Calculated properties

[Cu(C5H8NO2)(H2O)4]⁺(aq), octahedral, doublet, ligand bound by 1 amine N and 1 carboxyl O; ligand, in any protonation state: L-prolinate by ωB97M-V/SMD//B3LYP-D4 with no outer waters → Cu IAO atomic charge 1.39 e, intrinsic atomic orbital charge on the L-prolinate ligand -0.65 e, mean IAO charge of the aqua ligands 0.06 e, intrinsic atomic orbital (IAO) charge of the most positive hydrogen 0.437 e, unpaired spin population on the Cu atom 0.73